Calculated properties

InGaZnO4 in a low-density amorphous state at 4.75 g/cm³, O atom (bonded to 2 In and 1 Ga; 3.57 Å from the defect) at an O vacancy (charge 0; the missing O was bonded to 3 In; nearest metals In at 1.8 Å, In at 1.9 Å, In at 2.3 Å, Ga at 3.2 Å and Zn at 3.6 Å) / r²SCAN (remark: not checked against measurements; a learned potential made the glass; with the core hole its sign may differ) / initial-state O 1s core-level shift (CLS) from the mean O binding energy in the defect-free film: -0.04 eV / O 1s binding energy shift without final-state effects, relative to the same atom in the absence of the defect: -0.12 eV